Calculated properties

[r²SCAN] fcc Al Σ5 (310)[001] symmetric tilt grain boundary with Ti segregant, substitutional at Al site, 3.96 solute atoms/nm² (remark: the solute's site lies off the boundary plane; the solute changed the boundary's structure): smallest distance between an titanium atom and any aluminum atom = 2.76 Å, change in grain boundary normal expansion with respect to the clean boundary = 0.12 Å